DFT results

Crystal; Symmetry; System; Method; Remark; Result; measured
SiOF2; Pnna; -; r2SCAN+rVV10; "has imaginary modes; without LO-TO splitting"; highest phonon wavenumber at q = 0 (without LO–TO splitting) 1178 cm-1; -
TaMg2N3; C2/c, monoclinic; -; r2SCAN; -; largest ω_LO among the polar modes 854 cm-1; -
βI-CoLi2SiO4; -; -; r2SCAN+U; -; "highest phonon frequency ω_max 1006 cm-1; highest longitudinal-optic mode frequency at the Brillouin zone centre 1005 cm-1; mean vibrational frequency 450 cm-1; Debye temperature Θ_D based on the mean phonon frequency ⟨ω⟩ 864 K; largest frequency gap in the phonon band structure 198 cm-1; ZPE 83.8 meV per atom"; -
AlSiO3; P-31m, trigonal; p-type conduction; HSE06 + SOC; -; "thermopower S with 1e+18 carriers/cm³ at 600 K 613 μV/K; thermopower S with 1e+19 carriers/cm³ at 600 K 416 μV/K; thermopower S with 1e+20 carriers/cm³ at 600 K 228 μV/K; thermopower S with 1e+21 carriers/cm³ at 600 K 102 μV/K"; -
stannite Cu2CdSnSe4; I-42m; at 300 K; r2SCAN; -; "lattice thermal conductivity along the a axis 5.8 W/(m·K); κ_L,b 5.8 W/(m·K); phonon thermal conductivity parallel to c 4.9 W/(m·K)"; thermal conductivity 1.01 W/(m K)
PdFeTeO6; P4_2nm, tetragonal; -; PBEsol+U; -; static dielectric constant κ 20.7; -
YLa2SbO7; Imma, orthorhombic; calculated at 300 K; r2SCAN; -; "a-axis lattice thermal conductivity of a single 100 nm grain 1.7 W/(m·K); lattice thermal conductivity along the b axis within a single 100 nm grain 2.2 W/(m·K); lattice contribution to the thermal conductivity along c within one grain of size 100 nm 1.8 W/(m·K)"; -
Sc3S; Cmcm; -; r2SCAN; -; "rms displacement u_rms of Sc along [100] at T = 298 K 0.086 Å; rms displacement u_rms of Sc along [010] at T = 298 K 0.082 Å; rms displacement of Sc along c at 298 K 0.080 Å; rms displacement u_rms of S along [100] at T = 298 K 0.072 Å; rms displacement u_rms of S along [010] at T = 298 K 0.097 Å; rms displacement of S along c at 298 K 0.089 Å"; -
SrGeBr4; C2, monoclinic; -; r2SCAN+rVV10; -; ΔE_f -1.45 eV/atom; -
InSiSe3; C2/m, monoclinic; -; r2SCAN and r2SCAN+rVV10; -; largest ω_LO among the polar modes 463 cm-1; -
AgC5O3NH4S; C2, monoclinic; -; r2SCAN; -; "powder SHG coefficient 1.05 pm/V; max. d_SHG (all polarizations parallel) 1.83 pm/V; nonlinear optical Miller delta δ_M 0.099 pm/V"; -
Ag2CdGeS4; Pna21; -; r2SCAN; -; "elastic stiffness constant C11 81.3 GPa; elastic stiffness constant C12 48.8 GPa; elastic stiffness constant C13 47.5 GPa; elastic stiffness constant C22 75.2 GPa; elastic stiffness constant C23 42.9 GPa; elastic stiffness constant C33 96.5 GPa"; -
YAB (YAl3(BO3)4); R32; -; r2SCAN; -; "slope of the CB edge energy vs. temperature at T = 300 K in a fixed cell -0.42 meV/K; conduction band edge shift due to zero-point motion in a fixed cell -468 meV; conduction band edge shift at 300 K (fixed lattice) -534 meV"; -
alpha-SnSe; -; p-type conduction; PBEsol on HSE06 bands + SOC; "The mobility isn't shown to be converged with the carriers' mesh of wavevectors; Its two meshes differ by a factor of 1.5 or more, so the mobility and what follows from it may be far off"; "a-axis conductivity mass at 300 K 0.92 m0; m*_cond ∥ b at T = 300 K 0.30 m0; c-axis conductivity mass at 300 K 0.22 m0"; -
VTl3O4; Imm2, orthorhombic; p-type conduction; HSE06 + SOC; -; (S²σ/τ)_max at T = 300 K subject to abs(S) ≥ 100 μV/K 11 ×10¹⁰ W/(m K² s); -
Ag3PtF7; Cm; -; r2SCAN; signs depend on the cell's orientation; "r31 (electronic contribution) 2.94 pm/V; r53 (electronic contribution) 3.15 pm/V; r33 (electronic contribution) -1.48 pm/V; r51 (electronic contribution) -1.44 pm/V; r13 (electronic contribution) -1.58 pm/V; r62 (electronic contribution) 0.03 pm/V"; -
CuGd2KS4; Cmcm, orthorhombic; -; r2SCAN and PBEsol; -; largest ω_LO among the polar modes 328 cm-1; -
PdLi2O2; Immm, orthorhombic; -; r2SCAN + SOC; -; "intrinsic a-axis thermopower at 900 K -367 μV/K; intrinsic b-axis thermopower at 900 K 91 μV/K; thermoelectric power of the undoped crystal parallel to the c axis at 900 K -624 μV/K"; -
Y2Se3; Fddd, orthorhombic; -; r2SCAN+rVV10; -; NN Y–Se separation 2.84 Å; -
Sn2Sr3O7; Cmcm, orthorhombic; p-type conduction; r2SCAN + SOC; The holes are so heavy that they may hop rather than move in bands, which the calculation assumes; "thermopower S with 1e+18 carriers/cm³ at 300 K 761 μV/K; thermopower S with 1e+19 carriers/cm³ at 300 K 563 μV/K; thermopower S with 1e+20 carriers/cm³ at 300 K 365 μV/K; thermopower S with 1e+21 carriers/cm³ at 300 K 170 μV/K"; -
Bi2Ba5OTe; P4/mmm, tetragonal; -; r2SCAN+rVV10; "has imaginary modes; without LO-TO splitting"; highest phonon wavenumber at q = 0 (without LO–TO splitting) 223 cm-1; -
ZrNi2Sb; P6_3/mmc, hexagonal; -; r2SCAN; -; "dω/dP of the highest-frequency phonon 3.1 cm-1/GPa; Grüneisen parameter γ_i of the highest-wavenumber mode 2.07; lowest mode gamma of vibrations at 50 cm-1 or higher 1.3; modulus of volume elasticity 156 GPa"; -
B6O; R-3m, rhombohedral; -; r2SCAN; -; "average self-force constant of B 414 N/m; average self-force constant of O 442 N/m"; -
tetragonal CuZr2; -; -; r2SCAN; -; "superconducting pairing gap 0.089 meV; London penetration length 63 nm; ξ 730 nm; electronic heat capacity coefficient renormalised by electron-phonon coupling 5.4 mJ/(K² mol of formula units); spin-summed Fermi-level DOS 0.51 per eV per atom; plasma frequency 3.8 eV"; -
WN; Pm-3m, cubic; -; r2SCAN; -; maximum phonon energy 100 meV; -
CuNb3O8; P21/c; -; HSE06; -; "ion-clamped dielectric constant 6.33; index of refraction 2.52; refractive index anisotropy (Δn) 0.186; R (below E_g) 0.186; electronic contribution to the polarizability 21.2 Å³ per formula unit"; -
BiZnSr2As; Cmc2_1, orthorhombic; calculated at 300 K; r2SCAN+rVV10; -; "third-order anharmonic force in classically sampled thermal configurations as a percent of the harmonic force 20; percent 4-phonon contribution to τ⁻¹ of heat-carrying phonons 8; percentage contribution of tunneling to thermal conductivity 6"; -
half-Heusler CoTiAs; -; -; r2SCAN; signs depend on the cell's orientation; e14 -0.67 C/m2; -
AuPS2; Pm; at 300 K; r2SCAN+rVV10; -; "κ_ph 11 W/(m·K); k_L (no isotope scattering) 11 W/(m·K); phonon thermal conductivity for a grain size of 100 nm 7.4 W/(m·K); thermal diffusivity of the lattice 6.4 mm²/s; constant-volume volumetric heat capacity ρc_v 1.64 MJ/(m³ K); anharmonic linewidth/frequency (heat-capacity-weighted, %) 1.7"; -
ZrPbO3; R-3c, rhombohedral; -; r2SCAN; has imaginary modes; "wavenumber of the most imaginary phonon mode -80 cm-1; highest phonon frequency ω_max 781 cm-1"; -
Cr5MgSe8; F-43m, cubic; -; r2SCAN; -; "highest phonon frequency ω_max 301 cm-1; mean vibrational frequency 175 cm-1; Debye temperature Θ_D based on the mean phonon frequency ⟨ω⟩ 336 K; largest frequency gap in the phonon band structure 14 cm-1; ZPE 32.6 meV per atom; c_v at 298 K 0.356 J g⁻¹ K⁻¹"; -
HoCd3; Cmcm; -; r2SCAN; -; "T_c (μ* = 0.10, no 4f moments) 0.16 K; T_c (μ* = 0.16, no 4f moments) 0.00 K"; -